{"formula": "Sc2Rh2Zn", "sg": "Immm", "xc": "r²SCAN", "density of states at the Fermi level [per eV per atom]": 0.52}
{"formula": "PrYbSe3", "sg": "Cmcm", "xc": "r2SCAN+rVV10", "density of states at the Fermi level [per eV per atom]": 0.30}
{"formula": "CaLa2Mg3", "sg": "P4/mmm", "xc": "r²SCAN", "density of states at the Fermi level [per eV per atom]": 0.76}
{"formula": "NdAuSn", "sg": "P63/mmc", "xc": "r²SCAN", "density of states at the Fermi level [per eV per atom]": 0.34}
{"formula": "ScZr2NbZn8", "sg": "R3m", "xc": "r²SCAN", "density of states at the Fermi level [per eV per atom]": 0.44}
{"formula": "Pd6Zn5", "sg": "Immm", "xc": "r²SCAN", "density of states at the Fermi level [per eV per atom]": 0.20}
{"formula": "Ba2Pt2Ge", "sg": "C2/c", "xc": "r²SCAN", "density of states at the Fermi level [per eV per atom]": 0.44}
{"formula": "Sr2Cu4GaGe3", "sg": "P-4m2", "xc": "r²SCAN", "density of states at the Fermi level [per eV per atom]": 0.40}
{"formula": "Sc2Pd3Cu4", "sg": "C2/m", "xc": "r²SCAN", "density of states at the Fermi level [per eV per atom]": 0.48}
{"formula": "ScCo6Zn6", "sg": "Immm", "xc": "r²SCAN", "density of states at the Fermi level [per eV per atom]": 0.33}
{"formula": "Y2MgPd2", "sg": "Immm", "xc": "r²SCAN", "density of states at the Fermi level [per eV per atom]": 0.62}
{"formula": "Ba5SbP2", "sg": "I4/mcm", "xc": "r2SCAN+rVV10", "density of states at the Fermi level [per eV per atom]": 0.090}
{"formula": "Zr2TiGa", "sg": "P4/mmm", "xc": "r²SCAN", "density of states at the Fermi level [per eV per atom]": 0.43}
{"formula": "Zr5Co2Pd", "sg": "I4/mcm", "xc": "r²SCAN", "density of states at the Fermi level [per eV per atom]": 0.77}
{"formula": "Hf4PtZn3", "sg": "Pmm2", "xc": "r²SCAN", "density of states at the Fermi level [per eV per atom]": 0.68}
{"formula": "RhPd2Pt9", "sg": "P4/mmm", "xc": "r²SCAN", "density of states at the Fermi level [per eV per atom]": 1.52}